| formula | space group | method | result | expt. |
|---|---|---|---|---|
| TiRaF6 | R-3m, No. 166 | HSE06 | calculated least direct gap 6.90 eV; calculated band gap with spin-orbit coupling 6.79 eV; calculated least direct gap with spin-orbit coupling 6.90 eV | - |
| C2H5Cu2N5O5S | P21/c | HSE06 | calculated least direct gap 3.27 eV | - |
| SnFr2At2Cl2 | I4/mmm, No. 139 | HSE06 | calculated least direct gap 2.05 eV; calculated band gap with spin-orbit coupling 1.70 eV; calculated least direct gap with spin-orbit coupling 1.70 eV | - |
| NpCs2F6 | P-3m1, No. 164 | HSE06 | calculated least direct gap 4.16 eV | - |
| Li3CmI6 | C2, No. 5 | HSE06 | calculated least direct gap 4.02 eV; calculated band gap with spin-orbit coupling 3.36 eV | - |
| NpLaO2I2 | P4mm, No. 99 | HSE06 | calculated least direct gap 3.15 eV | - |
| K2RuONCl5 (potassium pentachloronitrosylruthenate(II)) | Pnma, No. 62 | HSE06 | calculated least direct gap 3.36 eV; calculated band gap with spin-orbit coupling 3.33 eV | - |
| HgCdI2 | R3m | HSE06 | calculated least direct gap 2.66 eV; calculated band gap with spin-orbit coupling 2.45 eV; calculated least direct gap with spin-orbit coupling 2.64 eV | - |
| SrC4O4·3H2O | P-1, No. 2 | HSE06 | calculated least direct gap 3.93 eV; calculated band gap with spin-orbit coupling 3.87 eV | - |
| C10H10Cl2N2Si | P-1 | HSE06 | calculated least direct gap 3.61 eV; calculated band gap with spin-orbit coupling 3.57 eV | - |
| In2RbCsCl4 | P2/m, No. 10 | HSE06 | calculated least direct gap 3.46 eV; calculated band gap with spin-orbit coupling 3.29 eV | - |
| C12H9BrClN3O4 | P-1, No. 2 | HSE06 | calculated least direct gap 2.91 eV; calculated band gap with spin-orbit coupling 2.91 eV | - |
| MnCoCs2S4 | Fddd, No. 70 | HSE06 | calculated least direct gap 1.05 eV | - |
| InKAs | C2/m, No. 12 | HSE06 | calculated least direct gap 1.19 eV; calculated band gap with spin-orbit coupling 0.90 eV | - |
| CsAs2Se3 | Pnma, No. 62 | HSE06 | calculated least direct gap 2.22 eV; calculated band gap with spin-orbit coupling 2.05 eV | - |
| C13H13NO2S | P2_1, No. 4 | HSE06 | calculated least direct gap 3.29 eV; calculated band gap with spin-orbit coupling 3.29 eV | - |
| C16H12ClFO2S | P-1, No. 2 | HSE06 | calculated least direct gap 3.50 eV; calculated band gap with spin-orbit coupling 3.44 eV | - |
| Ag2PbGeS4 | Ama2 | HSE06 | calculated least direct gap 2.33 eV; calculated band gap with spin-orbit coupling 1.85 eV; calculated least direct gap with spin-orbit coupling 1.92 eV | band gap 1.68 eV (orthorhombic) |
| K6MgO4 | P63mc | GW (G₀W₀@r2SCAN) | calculated least direct gap 3.99 eV; quasiparticle weight at valence top 0.74; quasiparticle weight at conduction bottom 0.84 | - |
| KNaCmF6 | P-3, No. 147 | r²SCAN | calculated least direct gap 0.35 eV | - |
| Si2BAs | I-42d | GW (G₀W₀@HSE06) | calculated least direct gap 0.90 eV; quasiparticle weight at valence top 0.80; quasiparticle weight at conduction bottom 0.81; calculated band gap with spin-orbit coupling 0.86 eV; calculated least direct gap with spin-orbit coupling 0.86 eV | - |
| PdTiBaAs2 | I-4m2, No. 119 | HSE06 | calculated least direct gap 0.50 eV; calculated band gap with spin-orbit coupling 0.38 eV; calculated least direct gap with spin-orbit coupling 0.49 eV | - |
| Bi4ScPaCa2 | P2/m, No. 10 | HSE06 | calculated least direct gap 0.38 eV; calculated band gap with spin-orbit coupling 0.00 eV | - |
| BiI2Cl | C2/m, No. 12 | r2SCAN+rVV10 | calculated least direct gap 2.54 eV; calculated band gap with spin-orbit coupling 1.52 eV | - |
| NiCeBaS3 | Cmcm, No. 63 | HSE06 | calculated least direct gap 1.06 eV | - |
| MnFr2I4 | P2_1/m, No. 11 | r2SCAN+U+rVV10 | calculated least direct gap 3.74 eV; calculated band gap with spin-orbit coupling 3.55 eV | - |
| Rb4MgAs2 | R-3m | HSE06 | calculated least direct gap 1.09 eV; calculated band gap with spin-orbit coupling 0.91 eV | - |
| Np2MgCaO8 | Cmmm, No. 65 | r2SCAN+U | calculated least direct gap 1.99 eV; calculated band gap with spin-orbit coupling 1.60 eV | - |
| RuMnLaSrO6 | Pc, No. 7 | HSE06 | calculated least direct gap 0.98 eV | - |
| Sn2Mg2As3P | C2, No. 5 | GW (G₀W₀@r2SCAN) | calculated least direct gap 1.67 eV; quasiparticle weight at valence top 0.76; quasiparticle weight at conduction bottom 0.78; calculated band gap with spin-orbit coupling 1.62 eV; calculated least direct gap with spin-orbit coupling 1.62 eV | - |
| KAs2F7 | P2_1/c, No. 14 | HSE06 | calculated least direct gap 6.43 eV; calculated band gap with spin-orbit coupling 6.37 eV | - |
| SrS3 (strontium trisulfide) | P-42_1m, No. 113 | HSE06 | calculated least direct gap 2.58 eV; calculated band gap with spin-orbit coupling 2.57 eV | - |